DFT results

| Crystal | Symmetry | System | Method | Remark | Result | measured |
|---|---|---|---|---|---|---|
| alpha-SrAl₂O₄ | - | chlorine interstitial | r²SCAN | - | E_b of one added Cl atom -1.35 eV; volume change on inserting one Cl atom 9.5 Å^3; M_tot(host cell + one Cl atom) − M_tot(host cell) 1 μ_B | - |
| rocksalt MgSe | Fm-3m | - | evGW0 from r2SCAN | - | E_g^dir (evGW₀) 4.42 eV | MgSe (zinc blende, F-43m): band gap 4.05 eV (300 K) |
| Ti₅TaC₃ | C2/m | (010) facet | the study of a molecule's splitting in DFT (r2SCAN, on a path from the gas that only a learned potential relaxed) | on (010) | dissociative adsorption barrier of gas-phase H₂ (r2SCAN) 0 eV | - |
| CoNi3Si8 | Pm-3m | (111) surface, no spin | r²SCAN | - | γ_surf 1.30 J m⁻² | - |
| MgV₄O₁₀ | P-1 | - | r2SCAN+U | - | ρ 3.52 g/cm^3; decomposition energy (negative if stable) 50 meV per atom | - |
| HfZrN | Pmn2₁ | - | r²SCAN | - | cell volume per atom 15.7 Å3/atom | - |
| Ti₃N₂ | C2/m | (100) facet | r²SCAN | - | γ_surf 1.87 J m⁻² | - |
| PbZnIn₂O₆ | R3 | - | r²SCAN | - | E_form -1.51 eV per atom | - |
| Nb₁₀C₇ | C2/m | (151) facet | r²SCAN | - | work function φ 3.75 eV | - |
| Mg₁₅BeTe₈S₈ | C2 | (22-1) facet | r²SCAN | - | γ_surf 0.48 J m⁻² | - |
| CaY₂S₄ | Pnma | - | HSE06 | - | cell volume per atom 23.7 Å3/atom | - |
| Hf₂ZnSb₃ | P-4m2 | - | r²SCAN | - | magnetization M 0.00 μB per atom | - |
| La₂Ga₆Al | P-3m1 | chlorine interstitial | r²SCAN | with the framework broken | E_b of one added Cl atom -0.40 eV | - |
| magnetoplumbite-type SrCo₁₂O₁₉ | - | - | r²SCAN | - | cell volume per atom 9.3 Å3/atom | - |
| CdZn₃O₄ | P3m1 | - | r²SCAN | - | DOS effective mass of electrons m_de 0.15 m_0; DOS effective mass m_d* for holes 4.17 m_0; minimum interband spacing to the next-higher band over near-edge electron states 2.35 eV; electron effective mass in the lightest direction 0.16 m_0; heaviest principal electron mass 0.17 m_0; energy of the lowest opposite-spin conduction state above the conduction band minimum 0.00 eV | - |
| C₆O₂F₄ | P2₁/c | - | GW (G0W0@r2SCAN) | - | calculated electronic band gap 4.37 eV | - |